Calculated properties

Within harmonic transition-state theory on r2SCAN+rVV10//rev-vdW-DF2, Ir(CH2CHCH2)2* ⟶ Ir(CH2CHCH2)(CH2CCH2)* + H* at the Si-terminated (011) facet of IrSi (lattice constants b < a < c) (remark: the same calculation in rev-vdW-DF2 missed its lab check on barriers) is found to have a log10 of the forward rate constant in s⁻¹ (200 °C) of 5.9, a log10 of the forward rate constant in s⁻¹ (300 °C) of 7.2, a log10 of the forward rate constant in s⁻¹ (400 °C) of 8.2 and a log10 of the backward rate constant in s⁻¹ (300 °C, per site at unit coverages) of 1.5.
Within DFT (r2SCAN), a Ga atom (bonded to 4 O; 3.06 Å from the defect) at interstitial H (charge -1; as H on metal; nearest metals Ga at 1.7 Å, Zn at 1.8 Å, Zn at 2.7 Å, Ga at 3.0 Å and Ga at 3.1 Å) in non-crystalline In–Ga–Zn oxide with [In]:[Ga]:[Zn] = 2:2:1 (remark: not checked against measurements; a learned potential made the glass; usually not the lowest form at this charge; without the cell's charged background, about 0.2 eV higher per unit of positive charge; with the core hole its sign may differ) is found to have an initial-state Ga 1s binding-energy shift (relative to its element's mean in the defect-free film) of -0.46 eV and an initial-state Ga 1s binding-energy shift (relative to the same atom without the defect) of 0.04 eV.